First-principles data

Within r²SCAN, substitutional Al on the In site (Al_{In}) in damiaoite (PtIn2) (1-in-16 replacement) is found to have a density of states within about 0.4 eV of the Fermi level of 0.404 states/eV per atom.
Within WC, the (100) surface of Ti2SiGe (C2/m) (4.4 Å film) (remark: doubtful: it includes the strain energy of another functional's geometry) is found to have a surface energy of 1.12 J/m2.